{"compound": "GaInZnO4", "space_group": "R3m, rhombohedral", "system": "yttrium incorporated on the indium sublattice (Y_{In}), ordered model, neutral", "method": "r²SCAN", "Y off-centering distance d_off [Å]": 0.14}